compound; case; method; remark; IR intensity per cell with the field normal to the surface [km/mol]
β-Si₃N₄(0001) with 6.0 NH₂/nm² and 6.0 NH/nm²; band of the bend of NH bonded to Hf and Si (one mode per cell) at the reacting site after the step N-H* + HfCp(NMe2)3 → N-Hf(C5H5)(NMe2)2* + HNMe2, A_cell = 1.5 nm²; r2SCAN+rVV10; "not checked against measurements; the product may have lower forms"; 72
otherwise H-terminated Si(110); band of the Si-H stretch of SiH bonded to Ge and two Si (one mode per cell) at the reacting site after the step SiH4(g) → SiH3* + H* (at two bonded surface atoms (bare Ge and bare Ge)), A_cell = 1.3 nm²; rev-vdW-DF2; "not checked against measurements; the product may have lower forms"; 6.1